Crystal & Space group & Theory & Remark & Total magnetic moment per atom [μB/atom] \\
\hline
monoclinic Co$_{2}$Mn$_{2}$VO$_{6}$(PO$_{4}$) & C2, #5 & r²SCAN+U & - & 0.00 \\
Cu2Ti2O5 & C2/m & r²SCAN & - & 0.00 \\
monoclinic Ru$_{2}$VO$_{6}$ & P2$_{1}$/c, #14 & r²SCAN+U & - & 0.00 \\
tetragonal Ti$_{4}$In$_{3}$B$_{2}$ & P4/mmm, #123 & r²SCAN & the magnetic order is undecided & 0.18 \\
CaMo4Au2 & Imma & r²SCAN & - & 0.00 \\
triclinic Ga$_{2}$TiO$_{2}$ & P$\bar{1}$, #2 & r²SCAN & - & 0.00 \\
orthorhombic YMo$_{2}$N$_{5}$ & Cmm2, #35 & r²SCAN & - & 0.00 \\
monoclinic Be$_{2}$GeON$_{2}$ & Cc, #9 & r²SCAN & - & 0.00 \\
tetragonal silver thiogallate (AgGaS$_{2}$) & I4/mcm, #140 & r²SCAN & - & 0.00 \\
rhombohedral HgBeSe$_{2}$ & R3m, #160 & r²SCAN+rVV10 & - & 0.00 \\
trigonal Lu$_{2}$Mn$_{2}$O$_{5}$ & P$\bar{3}$m1, #164 & r²SCAN+U & - & 0.00 \\
BiAuO(SO4) & P-421m & r²SCAN+rVV10 & - & 0.00 \\
cubic MgZn$_{7}$Co$_{16}$S$_{32}$ & P$\bar{4}$3m, #215 & r²SCAN & - & 0.00 \\
ScInHfS5 & I41/amd & r²SCAN+rVV10 & - & 0.00 \\
orthorhombic Mo$_{3}$GaC$_{2}$ & Pmm2, #25 & r²SCAN & - & 0.00 \\
tetragonal CuSn$_{2}$Bi$_{3}$ & P4/mmm, #123 & r²SCAN+rVV10 & - & 0.00 \\
monoclinic Ga$_{5}$Si & P2/m, #10 & r²SCAN & - & 0.00 \\
LiMgSc5V2N8 & P3m1 & r²SCAN & - & 0.00 \\
hexagonal Th$_{2}$Fe$_{2}$In & P$\bar{6}$m2, #187 & r²SCAN & - & 0.00 \\
orthorhombic K$_{5}$Hg$_{3}$Sn$_{2}$Bi & Cmc2$_{1}$, #36 & r²SCAN+rVV10 & - & 0.00 \\
triclinic AgInO(AsO$_{4}$) & P$\bar{1}$, #2 & r²SCAN+rVV10 & - & 0.00 \\
Ru6Si & Cmcm & r²SCAN & - & 0.00 \\
trigonal InTiO & P321, #150 & r²SCAN & the magnetic order is undecided & 0.05 \\
Mn2VS4 & P4122 & r²SCAN+rVV10 & the magnetic order is undecided & 0.86 \\
monoclinic gallium(III) telluride (Ga$_{2}$Te$_{3}$) & Cc, #9 & r²SCAN+rVV10 & - & 0.00 \\
orthorhombic Mn$_{2}$Au$_{3}$Si & Cmcm, #63 & r²SCAN & - & 0.00 \\
Li2SnS3 & C2/c & r²SCANh & - & 0.00 \\
orthorhombic SrCa$_{4}$Si$_{2}$ & Pmc2$_{1}$, #26 & r²SCAN & - & 0.06 \\
orthorhombic ordered Sb$_{2}$Se$_{2.5}$S$_{0.5}$ & Pmn2$_{1}$, #31 & r²SCAN+rVV10 & - & 0.00 \\
monoclinic Cu$_{3}$SiO$_{5}$ & C2, #5 & r²SCAN & - & 0.00 \\
Mn3PtGa2 & P-6m2 & r²SCAN & - & 0.00 \\
triclinic VMnIn$_{2}$ & P$\bar{1}$, #2 & r²SCAN & the magnetic order is undecided & 0.10 \\